Q: What does transition-state theory on HSE06-D3(BJ)//r2SCAN+rVV10 give for the etch step (*O)SiF(CH3)2 + HF(g) + NH3(g) → *OH + NH3(g) + SiF2(CH3)2(g) (HF breaking the last Si-O back bond, with NH3 as the proton's relay) on (101)-oriented α-cristobalite SiO<sub>2</sub> with 4.9 single surface silanol groups per square nanometer (1.63 nm² cell) (remark: r2SCAN+rVV10 missed its lab check on barriers; a barrierless path may exist; a higher saddle may lie on the way; a proton is already shared or passed in the adsorbed state; the products lie above the transition state)?
A: The log10 of the rate constant in s⁻¹ for reaction from the adsorbed state at 25 °C is -3.5, the log10 of the rate constant in s⁻¹ for reaction from the adsorbed state at 250 °C is 3.6 and the log10 of the rate constant in s⁻¹ for reaction from the adsorbed state at 600 °C is 7.4.